Calculated properties

We ran r²SCAN+rVV10 on a surface Al atom (bonded to 3 O, and to Cl of the adsorbate; 0.4 Å above the adsorbate-free surface's top heavy atom; one of 2 alike) beside the adsorbed product of the step HfCl4 → HfCl3* + Cl* on clean (0001) face of Al2O3 in the alpha phase (adsorption density 0.73 nm⁻²) (remark: the product may have lower forms) and found that its shortest Al–O bond is 1.73 Å, its longest Al–O bond length is 1.75 Å and its Al–Cl bond length to the adsorbate is 2.30 Å.